Simulation summary

Within MACE-MPA-0 (machine-learned potential), La₂Zn₂AsSbO₂ [P4mm] is found to have an elastic constant C44 of 25.41 GPa, a Poisson's ratio (Voigt–Reuss–Hill average) of 0.316, a polycrystalline longitudinal sound velocity of 4.068 km s⁻¹, an isotropic aggregate V_S of 2.111 km s⁻¹ and a θ_D from the mean sound velocity of 258.0 K.
VMoNbS6 [Cm] (-1% biaxial strain in the (001) plane) was studied in r2SCAN+D3(BJ), where its lattice parameter a equals 16.55 angstrom, its unit-cell edge length b equals 3.192 angstrom, its cell length c equals 6.298 angstrom, its crystal density equals 4.515 g cm⁻³, its average nearest-neighbour interatomic distance equals 2.366 angstrom and its distance from niobium to the closest atom in its first coordination shell equals 2.428 angstrom.
Ga₂AsPS₆Se₂ [P1] was studied in MGGAC, where its computed bandgap equals 2.35 eV.
WMnNiAl [F-43m] (+4.5% shear strain between [001] and [110]) was studied in HSE06 (remark: without LO-TO splitting), where its highest optical phonon frequency at Γ equals 362 cm⁻¹.
Ca₃Cd₂Se₄Te [Cm] was studied in HSE06, where its computed bandgap equals 2.07 eV.
Within PBEsol, ordered Ga₀.₄Al₀.₆P [Cm] is found to have an atomic volume of 20.3 Å3/atom.
YAlSn [P-6m2] was studied in PET-OMat-S (machine-learned potential) (remark: without LO-TO splitting), where its highest optical phonon frequency at Γ equals 305 cm⁻¹.
Sc3PdGa3Ge2 [P-62m] was studied in PBEsol, where its atomic volume equals 17.0 Å3/atom.